Q: What does r2SCAN+rVV10 give for the reaction O-H* + HfCp(NMe2)3 → O-Hf(C5H5)(NMe2)2* + HNMe2 (HfCp(NMe2)3 = (cyclopentadienyl)tris(dimethylamido)hafnium) at a full inhibitor layer of 1,2,4-triazole (bound by triazole + OH* → C2H2N3* + H2O; 3.4 per nm²) on amorphous SiO2 with 4.1 OH per nm² (1.45 nm² cell) (remark: not checked against measurements; one patch of a glass that a learned potential made; the slab has a lower form)?
A: The reaction energy to the fully separated products, referenced to the separated reactants is -0.09 eV.

Task: estimate the rev-vdW-DF2 result for the reaction Mo(EtCp)* → Mo* + (EtCp)* on Mo(110) (remark: this method puts whole depositions too far uphill).
Answer: energy of reaction with all species adsorbed separately -0.02 eV

Q: What does r2SCAN+rVV10//rev-vdW-DF2 give for IrO(CH2CHCHCH2)* → Ir(CH2CHCHCH2)* + O* on Ir(111) (remark: this method puts whole depositions too far uphill)?
A: The energy of reaction with all species adsorbed separately is 0.09 eV.

Q: What does optB88-vdW//r2SCAN+rVV10 give for the reaction Ru(tmm)(CO)3 → Ru(tmm)(CO)2* + CO (Ru(tmm)(CO)3 = tricarbonyl(trimethylenemethane)ruthenium) at a full inhibitor layer of butylphosphonic acid (bound by BuPO3H2 + OH* → PC4H10O3* + H2O; 3.3 per nm²) on a-HfO2 (6.7 OH/nm²) (surface cell area 1.19 nm²) (remark: not checked against measurements; one patch of a glass that a learned potential made)?
A: The ΔE, separated reactants → adsorbed products is 2.36 eV.

Task: estimate the r2SCAN+rVV10 result for the reaction Hf(NMe2)4 → C8H23HfN4* + H* (by C-H scission; Hf(NMe2)4 = tetrakis(dimethylamido)hafnium) at a full inhibitor layer of 1,3-dimethylimidazol-2-ylidene (bound by IMe → C5H7N2* + ½ H2; 3.8 per nm²) on Ru(0001) (clean surface) (surface cell area 1.57 nm²) (remark: not checked against measurements; a product has no bond to the surface, and might desorb).
Answer: ΔE, separated reactants → adsorbed products 0.51 eV

Q: What does optB88-vdW//rev-vdW-DF2 give for the reaction Mo((CH3)3CN)2(N(CH3)2)2* + H* → Mo((CH3)3CN)2(N(CH3)2)* + HN(CH3)2* on Mo/N-terminated β-Mo2N(001) (remark: this method puts whole depositions too far uphill; the program warned about an electronic state)?
A: The energy of reaction with all species adsorbed separately is -0.10 eV.

Q: What does rev-vdW-DF2 give for the surface step CH3C(CH)O* + O* → CH3C(C)O* + OH* on the (111) face of copper (remark: not checked against measurements)?
A: The energy of reaction with all species adsorbed separately is 0.27 eV.

Q: What does r2SCAN+rVV10//rev-vdW-DF2 give for the reaction Rh(Cp)* → Rh* + (Cp)* on Rh(111) precovered with 7.9 CO per nm² (supercell area of 1.01 nm²) (remark: this method puts whole depositions too far uphill; the slab's lower magnetic state isn't used)?
A: The energy of reaction with all species adsorbed separately is 0.31 eV.

Q: What does r2SCAN+rVV10//rev-vdW-DF2 give for the reaction SiHF3* → SiHF2* + F* on Si-terminated tetragonal MoSi2(112) (remark: not checked against measurements)?
A: The energy of reaction with all species adsorbed separately is -0.88 eV.

Task: estimate the HSE06-D3(BJ)//r2SCAN+rVV10 result for the reaction In(CH3)3(g) + H* → In(CH3)2* + CH4(g) (exchange with a surface group; the molecule's C atom bonds to the surface group's H atom, and the rest of the molecule stays on the surface) at a surface Al atom on H/AlN(0001) (0.75 ML H coverage, 1.00 nm² surface cell) (remark: not checked against measurements; other bonds change too).
Answer: reaction energy with both reactants and products at infinite separation -3.37 eV

Q: What does optB88-vdW//rev-vdW-DF2 give for WO2Cl2* → WOCl2* + O* on W(110) (remark: this method puts whole depositions too far uphill; a pose with a barely broken bond is lower)?
A: The energy of reaction with all species adsorbed separately is -0.61 eV.

Q: What does optB88-vdW//rev-vdW-DF2 give for the reaction ZrCl3* → ZrCl2* + Cl* on Si-terminated ZrSi2(021) (axes c < a < b) (remark: this method puts whole depositions too far uphill)?
A: The energy of reaction with all species adsorbed separately is 0.07 eV.

Task: estimate the rev-vdW-DF2 result for the CH3N(C)CHCN(C)CH3* fragmentation step giving CH3N(C)CHC* + CH3NC* on an Co(0001) slab (remark: not checked against measurements).
Answer: energy of reaction with all species adsorbed separately -0.19 eV

Task: estimate the r2SCAN+rVV10//rev-vdW-DF2 result for H2O_ads → OH_ads + H_ads on silicon-terminated NbSi2(10-12) (remark: not checked against measurements).
Answer: energy of reaction with all species adsorbed separately -1.37 eV

Q: What does optB88-vdW//rev-vdW-DF2 give for the reaction SiHI3* → SiI3* + H* on Si-terminated tetragonal WSi2(112) (remark: not checked against measurements; a pose with a barely broken bond is lower)?
A: The energy of reaction with all species adsorbed separately is -1.43 eV.

Q: What does HSE06-D3(BJ)//r2SCAN+rVV10 with a CCSD(T) cluster correction give for the etch step (*Si)SiF3 + HF(g) + HF(g) → *SiH + HF(g) + SiF4(g) (HF breaking the last Si-Si back bond, with a second HF as the proton's relay; once the site has reacted with 2 HF) on H-Si(110) surface with each top Si atom singly terminated (cell area 1.25 nm²) (remark: not checked against measurements; may include the relief of strain in an etched pit)?
A: The E_rxn (non-interacting products minus non-interacting reactants) is -2.66 eV, the ΔE (separated reactants → adsorbed products) is -3.09 eV and the desorption energy E_des of both gas-phase products is 0.42 eV.